Computed values

Formula & Case & Method & Remark & Result \\
\hline
H-containing Si vacancy near the interface of Si$_3$N$_4$ on (001) Si & 3.8 Å into the Si from interface 1 & HISS & one site in one model; the defect moves or rebonds away from this site; includes a wider rearrangement of the stack; not checked against measurements & energy gain on capture of a free H atom (positive if bound) without change of the charge state -2 2.22 eV \\
near-interface V_O–H defect in the m-HfO$_2$(001)/a-SiO$_2$ stack & 2.5 Å into the monoclinic HfO2 from interface 1 & HISS & one site in one model; the passivant doesn't stay bonded at the defect; its depth differs with its charge; not checked against measurements & energy gain on capture of a free H atom (positive if bound) without change of the charge state +2 2.22 eV; binding energy (positive if bound) relative to a free H atom (Fermi level at the VBM of monoclinic HfO2) 6.06 eV; binding energy (positive if bound) relative to a free H atom (Fermi level at mid-gap of monoclinic HfO2) 2.80 eV \\
carbon dangling bond (three silicon neighbors) with added hydrogen near the interface between SiO$_2$ and the polar faces of 4H-SiC (model 2) & 0.9 Å into the 4H-SiC from interface 2, the C face, (000-1), of 4H-SiC against SiO2 & r2SCAN meta-GGA & one site in one model; a lower structure may be missing; the same calculation in HSE06 missed its lab check & energy gain on capture of a free H atom (positive if bound) without change of the charge state 0 4.48 eV; E$_{bind}$ relative to an isolated H atom (Fermi energy at the 4H-SiC VBM, positive for exothermic binding) 4.48 eV; energy cost of removing the bound H as a free atom with E$_F$ at mid-gap of 4H-SiC 4.48 eV; H binding energy E$_b$ (free-atom reference, positive if bound, E$_F$ at the 4H-SiC CBM) 3.26 eV \\
N_O + H near the interface of amorphous HfO$_2$ on amorphous In$_3$GaZn$_2$O$_8$ & 2.6 Å into the amorphous In3GaZn2O8 from interface 1 & HSE06 hybrid DFT & one site in one model; includes a wider rearrangement of the stack; the passivant doesn't stay bonded at the defect; not checked against measurements & energy gain on capture of a free H atom (positive if bound) without change of the charge state +1 3.42 eV \\
V_Si–H complex near the a-SiO$_2$/a-InGaZnO$_4$ interface & 1.8 Å into the amorphous SiO2 from interface 1 & HISS & one site in one model; includes a wider rearrangement of the stack; an unsure charge correction; the passivant doesn't stay bonded at the defect; the defect moves or rebonds away from this site; not checked against measurements & energy gain on capture of a free H atom (positive if bound) without change of the charge state -2 3.38 eV; hydrogen binding energy (positive when bound, relative to the free atom) for E$_F$ at the bottom of the conduction band of amorphous InGaZnO$_4$ 4.17 eV \\
O vacancy plus H close to the interface between orthorhombic-phase Hf$_{0.5}$Zr$_{0.5}$O$_2$(100) and amorphous SiO$_2$ & 0.7 Å into the orthorhombic Hf0.5Zr0.5O2 from interface 1 & r2SCAN meta-GGA & one site in one model; the defect moves or rebonds away from this site; the passivant doesn't stay bonded at the defect; its depth differs with its charge; not checked against measurements & energy gain on capture of a free H atom (positive if bound) without change of the charge state +2 0.64 eV \\
N on Si's site with added H near the SiO$_2$/Si(001) interface, model 2 & 0.8 Å into the amorphous SiO2 from interface 1 & HISS & one site in one model; includes a wider rearrangement of the stack; its depth differs with its charge; not checked against measurements & energy gain on capture of a free H atom (positive if bound) without change of the charge state 0 5.25 eV; binding energy referenced to a single H atom in vacuum (n-type limit with E$_F$ at the Si CBM, positive for exothermic binding) 4.09 eV \\
an S vacancy with added H near the interface of amorphous SiO2 on monolayer MoS2 & 1.5 Å into the monolayer MoS2 from interface 1 & HISS & one site in one model; not checked against measurements & energy gain on capture of a free H atom (positive if bound) without change of the charge state +1 3.40 eV; energy gain on capture of a free H atom (positive if bound) without change of the charge state 0 2.87 eV; binding energy (positive if bound) relative to a free H atom, Fermi level at the VBM of monolayer MoS$_2$ 3.35 eV; energy to remove the bound H as a free atom, with E$_F$ at mid-gap in monolayer MoS$_2$ 2.87 eV \\
P_Si–H complex near the Si(001)/HfO$_2$ interface & 8.5 Å into the Si from interface 1, the upper (001) face of Si against HfO2 & HSE06 hybrid DFT & one site in one model; not checked against measurements & energy gain on capture of a free H atom (positive if bound) without change of the charge state +1 0.66 eV \\
regular Ge-Ge bond near the GeO$_2$/Ge(001) interface with an H atom added & 1.1 Å into the Ge from interface 1 & HISS & one site in one model; the passivant doesn't stay bonded at the defect; not checked against measurements & energy required to remove H as a free atom with E$_F$ at the top of the Ge valence band 2.56 eV \\
an As vacancy with added H near the interface of Al2O3 on cation-terminated In0.5Ga0.5As(001) & 7.9 Å into the In0.5Ga0.5As from interface 1, the upper cation-terminated (001) face of In0.5Ga0.5As against Al2O3 & HISS & one site in one model; not checked against measurements & energy gain on capture of a free H atom (positive if bound) without change of the charge state +1 1.97 eV; energy gain on capture of a free H atom (positive if bound) without change of the charge state 0 2.94 eV; binding energy relative to an isolated H atom (positive if bound) with the Fermi level at the valence band maximum of In$_{0.5}$Ga$_{0.5}$As 2.56 eV; H binding energy E$_b$ (free-atom reference, positive if bound, E$_F$ at In$_{0.5}$Ga$_{0.5}$As midgap) 2.39 eV; E$_b$ vs. free H atom (E$_F$ = E$_c$ of In$_{0.5}$Ga$_{0.5}$As, > 0 if bound) 2.81 eV \\
nitrogen dangling bond with two Si neighbours and one Ga neighbour plus an added H atom, near the interface of Si$_3$N$_4$ grown on the polar faces of GaN & 1.3 Å into the amorphous Si3N4 from interface 1, the Ga face, (0001), of GaN against Si3N4 & HISS & one site in one model; a lower structure may be missing; not checked against measurements & H binding energy E$_b$ (free-atom reference, positive if bound, E$_F$ at GaN midgap) 4.02 eV; E$_b$ vs. free H atom (E$_F$ = E$_c$ of GaN, > 0 if bound) 1.99 eV \\
H-decorated V_S near the interface between amorphous HfO$_2$ and monolayer MoS$_2$ & 1.5 Å into the monolayer MoS2 from interface 1 & HISS & one site in one model; the passivant doesn't stay bonded at the defect; its depth differs with its charge; not checked against measurements & energy gain on capture of a free H atom (positive if bound) without change of the charge state +1 4.85 eV; binding energy (positive if bound) relative to a free H atom, Fermi level at the VBM of monolayer MoS$_2$ 4.85 eV \\
C_O + H near the interface of amorphous Al$_2$O$_3$ on amorphous InGaZn$_4$O$_7$ & 6.6 Å into the amorphous InGaZn4O7 from interface 1 & HSE06 hybrid DFT & one site in one model; a nearby site is lower; a lower state of another sort isn't counted; includes a wider rearrangement of the stack; an unsure charge correction; the passivant doesn't stay bonded at the defect; its depth differs with its charge; not checked against measurements & E$_b$(H) at E$_F$ = E$_V$ of a-InGaZn$_4$O$_7$ (vs. free H atom, E$_b$ > 0 means bound) 4.96 eV; E$_{bind}$ of H (isolated-atom reference, positive = stable against loss of the atom), E$_F$ at mid-gap of amorphous InGaZn$_4$O$_7$ 3.72 eV \\
N vacancy with added H near the SiO$_2$/GaN(1$\bar{1}$00) interface & 0.5 Å into the GaN from interface 1 & HSE06 hybrid DFT & one site in one model; the defect moves or rebonds away from this site; includes a wider rearrangement of the stack; its depth differs with its charge; not checked against measurements & H binding energy E$_b$ (free-atom reference, positive if bound, E$_F$ at GaN midgap) 2.64 eV \\
Sn on Ga's site with added H near the interface of amorphous Al2O3 on β-Ga2O3(-201) & 0.5 Å into the β-Ga2O3 from interface 1 & HSE06 hybrid DFT & one site in one model; includes a wider rearrangement of the stack; not checked against measurements & energy gain on capture of a free H atom (positive if bound) without change of the charge state 0 3.37 eV; binding energy (positive if bound) relative to a free H atom (Fermi level at the CBM of β-Ga2O3) 2.98 eV \\
W on Ga's site with added H near the interface of amorphous SiO2 on β-Ga2O3(-201) & 2.6 Å into the β-Ga2O3 from interface 1 & HSE06 hybrid DFT & one site in one model; not checked against measurements & energy gain on capture of a free H atom (positive if bound) without change of the charge state +3 3.03 eV; energy gain on capture of a free H atom (positive if bound) without change of the charge state +2 2.13 eV; binding energy (positive if bound) relative to a free H atom (Fermi level at the VBM of β-Ga2O3) 4.46 eV; binding energy (positive if bound) relative to a free H atom (Fermi level at mid-gap of β-Ga2O3) 2.65 eV \\
N_O + H near the interface of amorphous Al$_2$O$_3$ on amorphous InGaZnO$_4$ & 2.7 Å into the amorphous InGaZnO4 from interface 2 & r2SCAN meta-GGA & one site in one model; the defect moves or rebonds away from this site; an unsure charge correction; includes a wider rearrangement of the stack; not checked against measurements & energy gain on capture of a free H atom (positive if bound) without change of the charge state +4 2.90 eV \\
C on Ga's site with added H near the interface of Al2O3 on GaN(0001) & 1.3 Å into the GaN from interface 1, the Ga face, (0001), of GaN against Al2O3 & HISS & one site in one model; the passivant doesn't stay bonded at the defect; its depth differs with its charge; not checked against measurements & binding energy relative to an isolated H atom (positive if bound) with the Fermi level at the valence band maximum of GaN 5.36 eV; H binding energy E$_b$ (free-atom reference, positive if bound, E$_F$ at GaN midgap) 3.33 eV \\
N_O + H near the interface of amorphous Al$_2$O$_3$ on amorphous In$_3$GaZn$_2$O$_8$ & 0.1 Å into the amorphous In3GaZn2O8 from interface 1 & HSE06 hybrid DFT & one site in one model; not checked against measurements & energy gain on capture of a free H atom (positive if bound) without change of the charge state +1 3.33 eV; energy gain on capture of a free H atom (positive if bound) without change of the charge state 0 4.49 eV; hydrogen binding energy (positive when bound, relative to the free atom) for E$_F$ at the bottom of the conduction band of amorphous In$_3$GaZn$_2$O$_8$ 3.85 eV \\
Si on Ga's site with added H near the interface of Si3N4 on the polar faces of Al0.25Ga0.75N & 3.2 Å into the Al0.25Ga0.75N from interface 1, the metal face, (0001), of Al0.25Ga0.75N against Si3N4 & HSE06 hybrid DFT & one site in one model; the passivant doesn't stay bonded at the defect; its depth differs with its charge; not checked against measurements & energy gain on capture of a free H atom (positive if bound) without change of the charge state +1 0.71 eV \\